DFT results

NiAl (Pm-3m), defect complex of Si_Al with off-centre O_Ni, CsCl type structure, 108-site supercell, 2.63 Å apart, on lattice sites 2.48 Å apart, sharing 1 host neighbour, O beside 3 Al and 1 Ni by r2SCAN => change in the relaxation volume on pairing 2.3 Å³, largest displacement of a host atom 0.25 Å, Bader charge of Si 0.10 e, shortest Si-Ni distance 2.32 Å, displacement of Si off the lattice site 0.23 Å, Bader charge of O -1.65 e
elementary step Co(CH<sub>2</sub>CHCH<sub>2</sub>)(CO)<sub>3</sub>* → Co(CH<sub>2</sub>CHCH<sub>2</sub>)(CO)<sub>2</sub>* + CO* over the Si termination of CoSi<sub>2</sub>(111) in the presence of preadsorbed cobalt (6.1 atoms/nm²), 1.49 nm² cell by harmonic transition-state theory on RPBE//rev-vdW-DF2 (remark: a bond is so stretched that an adsorbate may be little more than its pieces; the barrier may be far too high, as the path may not begin at the reactant's lowest pose; may be too fast, as any rise to the separated fragments isn't counted) => log10 of the forward rate constant in s⁻¹ (200 °C) 5.6, log10 of the forward rate constant in s⁻¹ (300 °C) 6.7, log10 of the forward rate constant in s⁻¹ (400 °C) 7.6
zinc-blende ZnS(110), with one H2S for each top Zn, a third of them split into SH and H, etch step *Zn + *SH + HF(g) + HF(g) → *Zn-F + HF(g) + H2S(g) (HF turning SH into H2S, with a second HF as the proton's relay), 1.22 nm² cell by ωB97M-V//r²SCAN+rVV10 (remark: not checked against measurements; a better way to the gas may need less; a lower path may exist; other bonds change too; the products lie above the transition state; the reference surface relaxed to a lower form; the saddle covers only part of the step) => overall barrier (largest rise from any state to a later one, desorption included) 1.78 eV
hydroxylated β-Ga2O3(010), with 5.8 terminal OH and 5.8 bridging OH per nm², reaction O-GaMe2* + OH → O-GaMe(OH)* + Me (ligand's substitution by a radical; following O-H* + GaMe3 → O-GaMe2* + CH4; the grafted Ga is bonded to one O and one OH of the surface), 1.37 nm² cell by rev-vdW-DF2//r²SCAN+rVV10 (remark: not checked against measurements; an electron probably moves on adsorption; the surface has already gained unpaired spins) => adsorption energy before reaction (negative if bound) -1.83 eV
gas-phase protolysis Pt(CH3)CpI2 + HI → PtCpI3 + CH4 by transition-state theory with Eckart tunneling on ωB97M-V//ωB97X-D3(BJ) (remark: this method missed its lab check on rates) => log10 of the reaction probability per collision (100 °C, high-pressure limit) -24.2, log10 of the reaction probability per collision (200 °C, high-pressure limit) -20.0, log10 of the reaction probability per collision (300 °C, high-pressure limit) -17.3, log10 of the reaction probability per collision (400 °C, high-pressure limit) -15.3
monoclinic HfO<sub>2</sub> (P2<sub>1</sub>/c), Nb<sub>Hf</sub>–Lu<sub>Hf</sub>, in its lowest form at each charge by HSEsol (remark: not checked against measurements) => transition level above valence band (+1/0) 0.24 eV, pressure coefficient of the transition level's height above the valence band (+1/0) 6 meV/GPa, pressure coefficient of the transition level's depth below the conduction band (+1/0) 5 meV/GPa
transition state of the gas-phase ligand metathesis of SnH<sub>2</sub>(CH<sub>3</sub>)<sub>2</sub> with BH<sub>3</sub> yielding SnH<sub>3</sub>(CH<sub>3</sub>) and BH<sub>2</sub>CH<sub>3</sub>, singlet path by ωB97X-D3(BJ) => magnitude of the imaginary frequency 294 cm-1, Sn-B distance (additional bond between the two reactants) 2.66 Å, Sn-B Mayer bond order (additional bond between the two reactants) 0.18, total Hirshfeld charge on the first reactant's atoms 0.24 e
cyclo[CCHCHCHCH](ads) → cyclo[CCCHCHCH](ads) + H(ads) on Al-terminated ZrAl<sub>3</sub>(110) (D0_23 structure) by r²SCAN+rVV10//rev-vdW-DF2 (remark: the same calculation in rev-vdW-DF2 missed its lab check) => activation barrier from the adsorbed reactant 0.94 eV
SiC (F-43m), indium on the silicon sublattice at the Si-core 90° Shockley partial dislocation, Burgers vector 1/6⟨112⟩, line along ⟨110⟩, glide plane (111), core structure: glide set, with the double-period reconstruction, one defect per 12.3 Å of line by HSE06 on r²SCAN geometries (remark: not checked against measurements) => most stable charge state (at the core, Fermi level at mid-gap) 1 e, most stable charge state (in the bulk, Fermi level at mid-gap) -1 e, transition level above the bulk valence band (+1/-1, at the core) 1.16 eV, transition level above the bulk valence band (+1/0, in the bulk) 0.03 eV, transition level above the bulk valence band (0/-1, in the bulk) 0.47 eV
the aqueous half-reaction [Mn(NH3)5(H2O)]³⁺ + e⁻ ⇌ [Mn(NH3)5(H2O)]²⁺ by PBE0-D3(BJ)/SMD//B3LYP-D4 with 12 explicit outer waters (remark: the method's mean absolute error on like measurements is 0.19 V) => standard reduction potential vs SHE 0.85 V
ordered Mg<sub>0.5</sub>Zn<sub>0.5</sub>O (Pmc2<sub>1</sub>), P<sub>O</sub> defect, an ordered alloy, on the 2a site with 2 Mg + 2 Zn neighbours at a mean 1.98 Å by r2SCAN => distance from the P atom to its nearest neighbour, Zn (charge 0) 2.21 Å, displacement of the P atom from the lattice site (charge 0) 0.09 Å, distance from the P atom to its nearest neighbour, Zn (charge -1) 2.19 Å, displacement of the P atom from the lattice site (charge -1) 0.04 Å
Ru(0001) with a quarter monolayer of atomic oxygen adsorbed at hcp hollows in a (2×2) arrangement, surface Ru atom (bonded to O and 9 Ru, and to C of the adsorbate; 1.1 Å below the adsorbate-free surface's top heavy atom; one of 2 alike) beside intact adsorbed CF, coverage 0.99 per nm² by r²SCAN on r²SCAN+rVV10 geometries (remark: at best metastable, as a reacted form is lower) => Bader charge of Ru (ground state) 0.33 e, Bader charge of Ru (with the core hole, counting its charge) 0.00 e
BN (F-43m), Ni<sub>i</sub> migration, path: the lowest for long-range travel, charge +2 by PBEsol (remark: not checked against measurements) => migration barrier 1.05 eV
pseudomorphic V on clean cubic TaN(100) by RPBE (remark: the same calculation in r2SCAN+rVV10 missed its lab check on wetting; depends on the slab's thickness, as the crystal is unstable; a layer relaxed to another structure in this method; a soft, vacancy-free slab, unlike the real crystal) => energy per atom to add monolayer 1 from the unstrained bulk metal (negative if it wets) 0.56 eV, change in surface energy from the first monolayer, against the bulk metal 0.93 J/m², binding energy per atom of the first monolayer against free atoms (positive if bound) 4.28 eV
inward migration of B at the Si-terminated t-WSi<sub>2</sub>(112) surface, 1.2 B atoms/nm², from its most stable site on the surface to that up to 2.15 Å deep by BEEF-vdW on rescaled rev-vdW-DF2 geometries (remark: not checked against measurements; metastable, as a structure with a displaced host atom lies lower; not the effective barrier, as the route passes a lower minimum that would trap the atom) => energy of the saddle point relative to the starting site (without zero-point energy) 0.18 eV
amorphous phase of In-Ga-Zn-O with 3:2:1 cation stoichiometry, O atom (bonded to 1 In, 1 Ga and 1 Zn; 3.52 Å from the defect) at interstitial H (charge -1; as a hydroxyl; nearest metals Ga at 2.4 Å, In at 2.5 Å, In at 2.8 Å, In at 3.0 Å and In at 3.6 Å) by LAK on r²SCAN geometries (remark: such values missed their lab check; a learned potential made the glass; it may ionize in a larger cell; metals trap two of the electrons, and in HSE06 such forms are almost never as stable as charge +1) => quadrupole coupling C_Q of ¹⁷O 3.74 MHz
AlN, Y<sub>Al</sub>–Ge<sub>Al</sub>, charge 0, spin 1/2, about C1 symmetry, nucleus: Ge with 4 N at 1.91 to 1.96 Å, part of the defect and with the most spin by PBEsol on HSE06 geometries (remark: this charge is never the stable one) => net spin on the atom (in its Voronoi cell) 0.245 electrons
Ir(111) with no preadsorbed species, band of the C-C stretch of CH2 bonded to C and Ir (one mode per cell) at the reacting site after the step Ru(EtCp)2 → C14H17Ru* + H* (Ru(EtCp)2 dissociates at a C-H bond of an ethyl's CH3), 1.0 nm² cell by PBEsol (remark: not checked against measurements; the product may have lower forms) => infrared intensity (per cell, field normal to the surface) 0.1 km/mol
monoclinic HfO<sub>2</sub>(010) slab contacted on both sides by TiN(001), with a surplus of 7.5 O atoms nm⁻², Hf atom (bonded to 7 O at 2.01 to 2.30 Å; 3.1 Å from the defect's centre; 3.1 Å into the monoclinic HfO2(010) from the electrode's outer plane) at interstitial H (2.1 Å into the monoclinic HfO2(010) from the electrode's outer plane) in a stack by PBEsol ΔSCF on r²SCAN geometries (remark: atoms' shifts narrowly missed their lab check; one small model of the interface; the shift's zero is unsure by a few tenths of an eV; the frozen core made Hf's shifts 21% too large in test molecules) => core-level Hf 4f binding-energy shift (relative to the mean line 3 to 5.5 Å from the metal in the monoclinic HfO2(010) without the defect) -0.03 eV, initial-state part of the Hf 4f shift (relative to the mean line 3 to 5.5 Å from the metal in the monoclinic HfO2(010) without the defect) -0.01 eV, final-state (screening) part of the Hf 4f shift (relative to the mean line 3 to 5.5 Å from the metal in the monoclinic HfO2(010) without the defect) -0.02 eV
GaAs, Li<sub>i</sub>–Mg<sub>Ga</sub>, charge 0, atom: Li with 4 As at 2.48 to 2.51 Å, 1 Mg at 2.89 Å and 5 Ga at 2.89 to 2.92 Å, part of the defect by r2SCAN => Bader charge of Li (ground state) 0.84 e
InGaZnO<sub>4</sub> in a low-density amorphous state at 4.75 g/cm³, O atom (neighbours Ga at 1.85 Å (which has 4 O), Ga at 1.86 Å (4 O), Zn at 1.95 Å (3 O); 4.87 Å from the defect) at an O vacancy holding one H (charge 0; as H on metal; the missing O was bonded to 1 In and 3 Zn; nearest metals Zn at 1.8 Å, Zn at 1.9 Å, In at 2.1 Å, Zn at 2.3 Å and Zn at 3.4 Å) by HSE06 on r²SCAN geometries (remark: a learned potential made the glass; this form is never the stable one in HSE06) => net s spin on the atom (in its PAW sphere) 0.008 electrons, net p spin on the atom (in its PAW sphere) 0.044 electrons
gas-phase dissociation As(OH)(OiPr)2 → As(OiPr)2 + OH by ωB97M-V//ωB97X-D3(BJ) (remark: not checked against measurements) => bond dissociation energy at 0 K 3.89 eV
bare bixbyite Y<sub>2</sub>O<sub>3</sub>(111) surface, ligand transfer O* + CCl4 → O-CCl3* + Cl*, which hands Cl to a top Y atom (originally bonded to 5 O), 1.94 nm² cell by HSE06-D3(BJ)//r²SCAN+rVV10 (remark: not checked against measurements; a lower path may exist; the ligand ends on another atom) => activation barrier (from the adsorbed state) 0.76 eV, transition-state energy (relative to the separated reactants) -0.27 eV, reverse barrier 4.12 eV, overall barrier (largest rise from any state to a later one) 0.76 eV
OH-terminated α-cristobalite SiO<sub>2</sub>(101) with 4.9 OH nm⁻² as single silanols, reaction O-H* + Mg(EtCp)2 → O-Mg(EtCp)* + EtCpH (first ligand exchange), 1.63 nm² cell by HSE06-D3(BJ)//r²SCAN+rVV10 with a ωB97M-V cluster correction (remark: not checked against measurements; a ligand has slipped in that state) => adsorption energy before reaction (negative if bound) -1.07 eV